Ge (Fd-3m) (in compression along [111], other stresses relaxed) was studied in r²SCAN, where its length of the most stretched Ge–Ge bond at 19% compressive strain equals 2.475 Å and its length of the most stretched Ge–Ge bond at 20% compressive strain equals 2.485 Å.